{"formula": "CeCl6GaIn2", "sg": "P21/c", "xc": "r2SCAN+U", "number of electrons in occupied 4s states per Ga atom": 1.9, "barycentre of the filled part of the Ga 4s band referenced to the valence band edge Ev [eV]": -3.32, "number of electrons in occupied 4p states per Ga atom": 0.8, "number of electrons in occupied 3p states per Cl atom": 5.4, "barycentre of the filled part of the Cl 3p band referenced to the valence band edge Ev [eV]": -3.09}